{"formula": "one H2 molecule on free-standing monolayer 1H-MoS2 with two neighbouring S vacancies in the upper face", "case": "fragments chemisorbed after dissociation", "xc": "r2SCAN+rVV10", "remark": "one such state, which may not be the lowest", "height of its centre of mass above the sheet's mid-plane [Å]": 0.95, "lateral dist. from CoM to defect center [Å]": 0.01, "Bader charge of the molecule's atoms together [e]": -0.80, "shortest interatomic distance between the molecule's hydrogen and the sheet's molybdenum [Å]": 1.97, "H-H distance between the molecule's formerly bonded atoms [Å]": 3.331, "displacement of the most displaced sheet atom [Å]": 0.11}